Simulation summary

## ordered Al0.25In0.75As0.5Sb0.5 (No. 42)
r2SCAN+D3(BJ) results
remark: doubtful: it includes the strain energy of another functional's geometry
ΔE_mix vs. P-4m2 In2AsSb and P-4m2 Al2AsSb: 1.685 meV atom⁻¹